First-principles data

When In-site Ti complexed with added H near the boundary between amorphous Al2O3 and the (001) face of bixbyite In2O3 (3.7 Å into the bixbyite In2O3 from interface 1) is calculated with HISS (remark: one site in one model; the same calculation in HSE06 missed its lab check), the transition level above valence band of bixbyite In2O3 (+2/+1) is 3.08 eV.